crystal & space group & functional & remark & cell volume per atom [Å³ per atom] \\
\hline
ordered MgSe$_{0.25}$Te$_{0.75}$ & Amm2 & LDA & - & 31 \\
In$_{2}$AlTe$_{3}$ & C2/m & r²SCAN+D3(BJ) & - & 34 \\
AgRh$_{3}$Pt$_{5}$ & Fmm2 & PET-OMat-S (machine-learned potential) & - & 15 \\
Ba$_{6}$Os$_{2}$N$_{6}$O & R$\bar{3}$ & r²SCAN+D3(BJ) & - & 21 \\
chalcopyrite-type BeSiP$_{2}$ & - & GAM & - & 17 \\
ordered AgSbSe$_{2.5}$S$_{0.5}$ & Cm & AM05 & - & 27 \\
VTaCSe2 & P3m1 & r²SCAN+D3(BJ) & - & 16 \\
ordered Cd$_{0.5}$Hg$_{0.5}$S$_{0.25}$Se$_{0.75}$ & P3m1 & r2SCAN & - & 28 \\
HfZr$_{3}$CN$_{2}$ & C2 & PBEsol & - & 14 \\
InGaAlTe4 & I-4 & r2SCAN & doubtful: it relaxed to a cell whose proportions differ from the given one's by over 8% & 35 \\
NbNi$_{2}$Cu & Pmmn & r2SCAN & - & 12 \\
FePd4Pt4 & C2/m & EAM (force field) & - & 14 \\